DFT-HSE06 predicts that O-site vacancy in amorphous quaternary In–Ga–Zn–O, In:Ga:Zn = 1:1:4 (156-atom model no. 4, EF = E_CBM, chemical potential from ½O₂) (remark: a learned potential made the glass; not checked against measurements; the highest saddle's energy is only estimated) has a formation plus migration energy for long-range diffusion, from the lowest-energy site, charge state +2 of 3.95 eV.
DFT-r2SCAN gives an In atom (neighbours O at 2.07, 2.08, 2.15, 2.18 and 2.25 Å; nearest metal Zn at 2.97 Å; 4.83 Å from the defect) at an O vacancy (charge +1; the missing O was bonded to 1 In and 2 Zn; nearest metals Zn at 1.6 Å, In at 2.0 Å, Zn at 2.5 Å, Zn at 3.3 Å and Zn at 3.4 Å) in amorphous In-Ga-Zn-O (In:Ga:Zn = 2:1:3) (remark: not checked against measurements; a learned potential made the glass; the structure isn't a minimum in HSE06; it may ionize in a larger cell; this method's Ga and In couplings were 30 to 70% too small in two measured radicals; the isotropic part lacks core polarization; this form is never the stable one in HSE06) an A_iso(¹¹⁵In) of 89.5 MHz, a weakest principal hyperfine coupling to the indium-115 nucleus of 88.2 MHz, an intermediate-magnitude principal value of the ¹¹⁵In hyperfine tensor of 88.2 MHz and a ¹¹⁵In A-tensor principal value (largest by absolute value) of 92.0 MHz.
rev-vdW-DF2 predicts that H loss from C₆H₆* to give H* and cyclic CCHCHCHCHCH* on Mo(110) (remark: not checked against measurements) has a reaction energy at infinite separation of the adsorbed species of 0.11 eV.
DFT-r2SCAN predicts that an O atom (bonded to 2 In and 1 Zn; 3.80 Å from the defect) at interstitial H (charge -1; as a hydroxyl; nearest metals In at 2.6 Å, Zn at 2.7 Å, In at 2.7 Å, In at 2.7 Å and In at 2.8 Å) in amorphous In-Ga-Zn-O (In:Ga:Zn = 2:1:2) (remark: not checked against measurements; a learned potential made the glass; it may ionize in a larger cell; metals trap two of the electrons, and in HSE06 such forms are almost never as stable as charge +1; includes a lasting rearrangement of the glass; without the cell's charged background, about 0.2 eV higher per unit of positive charge; with the core hole its sign may differ) has an initial-state contribution to the O 1s binding energy shift from the average over O atoms in the defect-free film of -0.89 eV and an O 1s binding energy shift in the initial-state approximation, relative to the same atom without the defect of -0.39 eV.
r2SCAN ΔSCF on r2SCAN+rVV10 geometries predicts that a W atom (in F4W; bonded to 4 F, and to Ir of the surface) of the adsorbed product of the step WF5* → WF4* + F* (earlier: WF6 dissociates at its bond to F) on bare Ir(111) (coverage 0.98 per nm²) (remark: not checked against measurements; the product may have lower forms; less sure for a transition metal in a compound) has a tungsten 4f7/2 core-electron binding energy shift (ΔCEBE) from W bonded to 6 F in gaseous WF₆, after addition of the work function of the surface without adsorbate of -6.06 eV, a W 4f7/2 BE shift due to initial-state effects, relative to W with bonds to 6 F in WF₆ vapor, with the adsorbate-free surface's WF added of -2.19 eV and a W 4f7/2 binding-energy shift due to final-state effects, relative to tungsten bonded to 6 fluorine atoms in gaseous WF₆, after adding the work function of the surface without adsorbates of -3.87 eV.
DFT-HSE06 gives a Sb-on-Ga substitution in ZnInGaO₄ in R3m, No. 160 (ordered structure, +2 charge state) (remark: its small supercell probably lowers the symmetry) a radial distance R of the 3 nearest O atoms from Sb of 1.91 Å, a stretching force constant between antimony and each of its 3 nearest oxygen atoms of 19.5 eV/Å², a 4th to 5th shortest Sb–O interatomic distance of 1.94 Å and a Sb–O stretching force constant for the 4th to 5th nearest O atoms of 15.6 eV/Å².
DFT-r2SCAN predicts that a Cd-on-Mo substitution in alpha-MoSi₂ in I4/mmm, No. 139 (remark: not checked against measurements) has a P_min, lowest principal value of the elastic dipole tensor Pij (P > 0 for expansion) of 8.1 eV, a middle principal value of the elastic dipole tensor Pij (positive = expands the crystal) of 14.8 eV and an elastic dipole tensor, max. principal value (> 0 for expansion) of 14.8 eV.
r2SCAN-D4//ωB97X-D3(BJ) gives the gas-phase dissociative electron attachment e⁻ + Mo(PhEt) → Mo⁻ + PhEt (PhEt: ethylbenzene) (remark: not checked against measurements) a thermodynamic energy threshold E_thr at 0 K of 0.41 eV.
optB88-vdW//rev-vdW-DF2 gives the reaction Ru(C6H6)(tmm)* → Ru(cyclo[CCHCHCHCHCH])(tmm)* + H* on Ru(0001) (tmm: trimethylenemethane) (remark: the same calculation in rev-vdW-DF2 missed its lab check) a reaction barrier measured from the adsorbed reactant of 0.78 eV and an energy of the activated complex relative to the reactant in the gas phase of -0.86 eV.
DFT-r2SCAN gives (Ca, Hf)-codoped w-AlN with Ca on 8.33% and Hf on 8.33% of cation sites ((0001) epitaxial film, +3% biaxial strain, alloy modeled by one Al₄₀Ca₄Hf₄N₄₈ SQS) (remark: not checked against measurements) a unit-cell dimension a of 3.303 Å and a c-axis lattice parameter of 4.923 Å.
DFT-HSE06 gives an In substitutional next to an Au substitutional in diamond cubic Si (total magnetic moment 1 μB for q = +1 and 2 μB for q = 0) (remark: the spin is unsure; such energies were too low in their lab check) an Eem for electron capture at q = +1 (vertical, if radiative) of 0.85 eV, a vertical photoionization energy for electron emission from charge state 0 of 1.00 eV, an Eem for hole capture at q = 0 (vertical, if radiative) of 0.14 eV and a vertical photoionisation energy for hole release from charge state +1 of 0.29 eV.
DFT-HSE06 gives V_O near the a-Al₂O₃/bixbyite-In₂O₃(001) interface (a-Al₂O₃ side, 0.1 Å from interface 1, local coordination 2 Al + 2 In) (remark: one site in one model; one charge is only metastable; a nearby site is lower; a lower state of another sort isn't counted; includes a wider rearrangement of the stack; not converged with the cell's size; a lower structure may be missing; this method missed its lab check; includes rebonding) a configuration coordinate displacement ΔQ for the +2/0 transition of 13.9 amu^½ Å.